Task: estimate the PBEsol+DMFT result for HfTi3Zn8 (P3m1).
Answer: largest paramagnetic-state d-shell local moment at long times 0.890 Bohr magnetons and instantaneous d-shell moment (maximum over sites) 1.889 Bohr magnetons

Task: estimate the DFT (LDA) result for a neutral As vacancy in Na3AlAs2 (Ibam) (48-atom cell).
Answer: net μ_spin per cell 0.997 Bohr magnetons and maximum spin magnetic moment on a single atom 0.023 Bohr magnetons